Computed values

1. elementary step CCHNC* + * → CHC* + CN* on Ni(111): harmonic transition-state theory on optB88-vdW//rev-vdW-DF2 (remark: the same calculation in rev-vdW-DF2 missed its lab check on barriers) log10 of the rate constant of the forward reaction in s⁻¹ at 200 °C 2.6, log10 of the rate constant of the forward reaction in s⁻¹ at 300 °C 4.5, log10 of the rate constant of the forward reaction in s⁻¹ at 400 °C 5.9, log₁₀(k_−1/s⁻¹), reverse step, per site with θ = 1 for each reacting adsorbate, T = 300 °C 3.6
2. the gas-phase dissociative ionization e⁻ + AlCl2(AsH3) → AlCl2⁺ + AsH3 + 2 e⁻: PBE0-D3(BJ)//ωB97X-D3(BJ) (remark: not checked against measurements) thermochemical onset at 0 K 8.43 eV
3. monolayer WS2 with an adsorbed Ta_5 cluster, unreacted on the surface: r2SCAN+rVV10 (remark: this method missed its lab check; the flat form isn't level) energy of the heaped or upright form less the flat-lying form -1.96 eV
4. an isolated pair of neutral He and O atoms, lowest electronic state found, relative to the separate atoms: scalar-relativistic r2SCAN (remark: not checked against measurements) interaction potential at an internuclear distance of 0.05 Å 3431.4 eV, interaction potential at an internuclear distance of 0.07 Å 2214.5 eV, interaction potential at an internuclear distance of 0.1 Å 1350.5 eV, interaction potential at an internuclear distance of 0.125 Å 969.6 eV, interaction potential at an internuclear distance of 0.15 Å 725.7 eV, interaction potential at an internuclear distance of 0.2 Å 435.5 eV